r²SCAN+rVV10 predicts that CsRbMg2Bi2 [P4mm, tetragonal] has a V/N of 36.5 Å3/atom.
r²SCAN+U gives Sr2Fe6O11 [P1, triclinic] a V/N of 13.5 Å3/atom.
r²SCANh predicts that ScAl2P3 [Cmc21, orthorhombic] has a V/N of 22.1 Å3/atom.
r²SCAN+rVV10 predicts that Ca3Bi6Te2Cl8 [C2/m, monoclinic] has a V/N of 31.5 Å3/atom.